Simulation summary

According to r2SCAN+rVV10, the (311) facet of Cl6 Mo1 W2 (space group Cmce) has an E_surf of 0.23 J/m^2.
At the r2SCAN level, the (001) facet of Gd2 H2 K1 S2 (space group I4/mmm) (alternative slab cut) shows an E_surf of 0.46 J/m^2.
At the r2SCAN level, the (-121) surface of Al3TaO7 (space group P-1) shows an E_surf of 0.98 J/m^2.
At the r2SCAN level, the (102̄) facet of Hf9 N12 Sc1 (space group P2/m) shows an E_surf of 1.53 J/m^2.
At the r2SCAN+rVV10 level, the (107) facet of In2 Mg1 (space group I4/mmm) (remark: perhaps lowered by a distortion) shows an E_surf of 0.62 J/m^2.
According to r2SCAN, the (010) facet of samarium(III) fluoride (SmF₃) (space group Pnma) has an E_surf of 0.69 J/m^2.
According to r2SCAN, the (100) facet of Ga2 In3 Li1 Rh4 (space group Cmmm) has an E_surf of 0.53 J/m^2.
At the r2SCAN+U level, the (102) facet of Ba1 La2 Mn1 O5 (space group I4/mcm) shows an E_surf of 0.96 J/m^2.
At the r2SCAN+U level, the (001) facet of Al3 O6 V1 (space group C2) shows an E_surf of 1.70 J/m^2.
According to r2SCAN, the (0001) facet of Os1 Re5 Zr3 (space group R3̄) has an E_surf of 2.94 J/m^2.
According to r2SCAN+rVV10, the (110) surface of Ag5Bi4S9 (space group I4/mmm) has an E_surf of 0.49 J/m^2.
According to r2SCAN, the (010) facet of H1 Mo5 Ta1 Te8 (space group P1̄) has an E_surf of 0.30 J/m^2.
According to r2SCAN, the (110) facet of wurtzite-derived beryllium silicon nitride has an E_surf of 2.44 J/m^2.
At the r2SCAN+rVV10 level, the (130) facet of Cu1 K1 Lu2 Se4 (space group Cmcm) shows an E_surf of 0.59 J/m^2.
At the r2SCAN level, the (001) facet of olivine-type LiInSiO₄ shows an E_surf of 1.16 J/m^2.
According to r2SCAN, the (111) facet of Au1 Ti1 W2 (space group P4₂/mmc) has an E_surf of 2.53 J/m^2.